DFT results

V2PbGe in Pmmm | PET-OMat-S (machine-learned potential) | frequency of the lowest Γ-point optical mode (negative values denote imaginary frequencies): -115.5 1/cm
Ag2Li in P6/mmm | PBE+D3(BJ) | frequency of the lowest Γ-point optical mode (negative values denote imaginary frequencies): -64.16 1/cm
rutile SnO2, +3% uniaxial strain along [001] | rigid-ion Morse (force field) | frequency of the lowest Γ-point optical mode (negative values denote imaginary frequencies): 169.2 1/cm
Ge3Si5 in Cm, +1.5% uniaxial strain along [100], other dimensions held | PBEsol | frequency of the lowest Γ-point optical mode (negative values denote imaginary frequencies): 77.10 1/cm
cubic Na3PS4 | PBEsol | frequency of the lowest Γ-point optical mode (negative values denote imaginary frequencies): 75.77 1/cm | average electronic part of the relative permittivity: 4.375 | orientationally averaged refractive index in the long-wavelength limit: 2.092 | birefringence Δn (ne − no): 0.000
ZrHfO4 in P-4m2, +3% shear strain between [001] and [110] | MACE-MPA-0+D3(BJ) (machine-learned potential) | frequency of the lowest Γ-point optical mode (negative values denote imaginary frequencies): 75.59 1/cm
GaZnPS in R3m, -0.5% biaxial strain in the (0001) plane | PBEsol | frequency of the lowest Γ-point optical mode (negative values denote imaginary frequencies): 69.14 1/cm | average electronic part of the relative permittivity: 8.142 | orientationally averaged refractive index in the long-wavelength limit: 2.853
InN | GFN1-xTB (tight binding) | frequency of the lowest Γ-point optical mode (negative values denote imaginary frequencies): 67.89 1/cm
ZnSnO2 in R3m | PBE | frequency of the lowest Γ-point optical mode (negative values denote imaginary frequencies): 42.14 1/cm
CoPtGeSi in Pm | PET-OMat-S (machine-learned potential) | frequency of the lowest Γ-point optical mode (negative values denote imaginary frequencies): 79.81 1/cm
AlGaBi2 in P4/mmm | PBE | frequency of the lowest Γ-point optical mode (negative values denote imaginary frequencies): -49.58 1/cm
Pb3GeSe4 in P4/mmm | LDA | frequency of the lowest Γ-point optical mode (negative values denote imaginary frequencies): -108.4 1/cm